First-principles data

Formula; Symmetry; Functional; Elastic constant (C44) [GPa]; Elastic constant (C55) [GPa]; Elastic constant (C66) [GPa]; Elastic constant (C15) [GPa]; Elastic constant (C25) [GPa]; Elastic constant (C35) [GPa]
Ca2GaSnN; P2_1/m; r2SCAN meta-GGA; 27.6; 28.2; 43.1; 8.0; 3.1; 6.5